antimony trifluoride (No. 40) / DFT-r2SCAN / formation energy -2.48 eV/atom; vs measured: formation enthalpy = -915.5 kJ/mol (orthorhombic, 298 K)
Zn5Sb2Br4 (No. 5) / r²SCAN+rVV10 / formation energy -0.52 eV/atom
Li8Hg (No. 162) / DFT-r2SCAN / formation energy -0.13 eV/atom
GaBr3Cl6 (No. 148) / rev-vdW-DF2 / formation energy -0.53 eV/atom